Computed values

B-for-Si substitution at the (114)[11̄0] symmetric tilt grain boundary in MoSi₂ with the C11b structure (solute at the Si site with the most free volume, 1 atom per 0.81 nm²) was studied in r²SCAN (remark: not checked against measurements; the solute relaxes over 1 Å off that site), where its ΔE_seg from a substitutional site in bulk MoSi₂ (negative = attractive) equals -0.69 eV.